F_i point defect near the interface of a-HfO2 on a-InGaZn4O7, distance to interface 1 = 4.6 Å, in a-HfO2, CN(Hf) = 2 at q = +1, CN(Hf) = 3 at q = -1 by TASK (remark: one site in one model; shallow levels aren't counted; includes a wider rearrangement of the stack; its depth differs with its charge) => stable charge with the Fermi level at the VBM of amorphous InGaZn4O7 1 e, stable charge with the Fermi level at the CBM of amorphous InGaZn4O7 -1 e
Al-site Zn near the a-Al2O3/a-InGaZn4O7 interface, 0.9 Å deep in the a-Al2O3 layer measured from interface 2, bonded to 5 O by TASK (remark: one site in one model; shallow levels aren't counted) => stable charge with the Fermi level at the VBM of amorphous InGaZn4O7 0.00 e, stable charge with the Fermi level at the CBM of amorphous InGaZn4O7 -1 e